Computed values

crystal	functional	result
rhombohedral Sr2NBr (10-14) covered by cubic SrZrO3 (110)	r2SCAN+rVV10 with HSE06 band edges	valence band discontinuity ΔE_v (positive if higher in SrZrO3) -2.85 eV; conduction band discontinuity ΔE_c (positive if higher in SrZrO3) -0.878 eV
trigonal HfSe2 (0001) covered by TiO2 (101) [I41/amd]	r2SCAN+rVV10 with HSE06 band edges	valence band discontinuity ΔE_v (positive if higher in TiO2) -2.43 eV; conduction band discontinuity ΔE_c (positive if higher in TiO2) 0.168 eV